[LAK on r2SCAN geometries] a-InGaZnO₄ model prepared by cooling at 270 K/ps, O atom (neighbours Zn at 1.95 Å (which has 4 O), In at 2.10 Å (5 O), In at 2.20 Å (6 O); H at 2.30 Å; 2.3 Å from the defect) at interstitial H (charge 0; as H on metal; nearest metals Zn at 1.8 Å, Zn at 2.0 Å, In at 2.3 Å, Ga at 2.7 Å and Ga at 3.1 Å) (remark: a learned potential made the glass; this form is never the stable one in HSE06): ¹⁷O isotropic hyperfine coupling constant = -49.0 MHz, principal ¹⁷O hyperfine coupling constant of smallest magnitude = -14.0 MHz, ¹⁷O hyperfine principal value (intermediate in magnitude) = -14.0 MHz, largest-magnitude ¹⁷O A-tensor principal component = -118 MHz